{"formula": "monoclinic LuTiO₃", "sg": "No. 9", "xc": "r2SCAN+U", "electron mass (along b) [m_e]": 2.1, "electron mass (along a) [m_e]": 2.3}
{"formula": "orthorhombic Na₂RaCl₄", "sg": "No. 63", "xc": "r2SCAN+rVV10", "electron mass (along a) [m_e]": 0.46, "electron mass (along b) [m_e]": 0.72, "electron mass (along c) [m_e]": 0.82}
{"formula": "CH9Cl2N5", "sg": "P21/c", "xc": "r2SCAN+rVV10", "electron mass (at 9° from the normal to the ab plane) [m_e]": 3.0, "electron mass (at 9° from a) [m_e]": 4.0}
{"formula": "triclinic Ca₂Ag₅F₁₂", "sg": "No. 2", "xc": "r²SCAN", "electron mass (at 4° from a) [m_e]": 4.5, "electron mass (at 10° from [111]) [m_e]": 43}
{"formula": "monoclinic C₂H₅NS", "sg": "No. 14", "xc": "r2SCAN+rVV10", "electron mass (along b) [m_e]": 1.0, "electron mass (at 9° from c) [m_e]": 1.3, "electron mass (at 9° from the normal to the bc plane) [m_e]": 3.3}
{"formula": "orthorhombic CuSbOSe", "sg": "No. 26", "xc": "r²SCAN", "electron mass (along a) [m_e]": 0.42, "electron mass (along b) [m_e]": 0.62, "electron mass (along c) [m_e]": 0.85}
{"formula": "orthorhombic Li₂GeSeS₂", "sg": "No. 36", "xc": "r²SCAN", "electron mass (along c) [m_e]": 0.64, "electron mass (along a) [m_e]": 0.82, "electron mass (along b) [m_e]": 1.0}
{"formula": "Pb2CdUO6", "sg": "P21/c", "xc": "r²SCAN", "electron mass (at 12° from the normal to the ab plane) [m_e]": 20, "electron mass (along b) [m_e]": 21, "electron mass (at 12° from a) [m_e]": 43}
{"formula": "monoclinic MnH₂Cl₂", "sg": "No. 12", "xc": "r2SCAN+U+rVV10", "electron mass (along b) [m_e]": 1.2, "electron mass (along a) [m_e]": 1.3, "electron mass (along c) [m_e]": 42}
{"formula": "weberite-type La₃TaO₇", "xc": "r²SCAN", "electron mass (along c) [m_e]": 0.86, "electron mass (along b) [m_e]": 3.6, "electron mass (along a) [m_e]": 4.6}
{"formula": "Li2CdZnP2", "sg": "R3m", "xc": "r²SCAN", "electron mass (in the ab plane) [m_e]": 0.16, "electron mass (along c) [m_e]": 0.17}
{"formula": "AcNpO4", "sg": "C2/c", "xc": "r²SCAN", "electron mass (at 12° from c) [m_e]": 9.6, "electron mass (along b) [m_e]": 20, "electron mass (at 12° from the normal to the bc plane) [m_e]": 23}
{"formula": "monoclinic Rb₂CeAg₂S₄", "sg": "No. 12", "xc": "r2SCAN+rVV10", "electron mass (along b) [m_e]": 8.0}
{"formula": "triclinic AgCo₂F₁₂", "sg": "No. 2", "xc": "r2SCAN+U+rVV10", "electron mass (at 9° from [1−10]) [m_e]": 1.7, "electron mass (at 4° from [110]) [m_e]": 7.7, "electron mass (at 3° from the normal to the ab plane) [m_e]": 21}
{"formula": "monoclinic C₇H₁₁N₃O₅", "sg": "No. 4", "xc": "r2SCAN+rVV10", "electron mass (along b) [m_e]": 8.8, "electron mass (at 2° from the normal to the bc plane) [m_e]": 40}
{"formula": "tetragonal RbAuC₂", "sg": "No. 123", "xc": "r²SCAN", "electron mass (in the ab plane) [m_e]": 0.93, "electron mass (along c) [m_e]": 0.22}